crystal & case & theory & remark & ionisation energy of occupied level 16, counted from the highest, degenerate levels grouped [eV] & ionisation energy of occupied level 17, counted from the highest, degenerate levels grouped [eV] & ionisation energy of occupied level 18, counted from the highest, degenerate levels grouped [eV] & ionisation energy of occupied level 19, counted from the highest, degenerate levels grouped [eV] & ionisation energy of occupied level 20, counted from the highest, degenerate levels grouped [eV] & ionisation energy of occupied level 21, counted from the highest, degenerate levels grouped [eV] \\
\hline
gaseous BCl(NMe2)2 & name: chlorobis(dimethylamino)borane & G0W0@ωB97X-D3(BJ)//ωB97X-D3(BJ) & not checked against measurements & 20.7 & 21.5 & 23.1 & 24.6 & 27.9 & 28.5 \\